Simulation summary

Calculations on the reaction Ru(Me-amd)(CO)2* → Ru(CO)2* + Me-amd* on Ru(10-15) (Me-amd: N,N'-dimethylacetamidinate) with harmonic transition-state theory on r2SCAN+rVV10//rev-vdW-DF2 (remark: the same calculation in rev-vdW-DF2 missed its lab check on barriers) yield a log10 kf(200 °C) in s⁻¹ of 10.6, a log10 kf(300 °C) in s⁻¹ of 11.1, a log10 kf(400 °C) in s⁻¹ of 11.4 and a log₁₀(k_−1/s⁻¹), reverse step, per site with θ = 1 for each reacting adsorbate, T = 300 °C of 8.0. Calculations on the reaction Mo(PhEt)2* → Mo(cyclo[C(CHCH3)CHCHCHCHCH])(PhEt)* + H* on Mo(321) (PhEt: ethylbenzene) with harmonic transition-state theory on rev-vdW-DF2 (remark: this method missed its lab check on barriers) yield a log10 kf(200 °C) in s⁻¹ of 9.4, a log10 kf(300 °C) in s⁻¹ of 9.9, a log10 kf(400 °C) in s⁻¹ of 10.3 and a log10 of the reactive sticking probability at 300 °C of 0.0.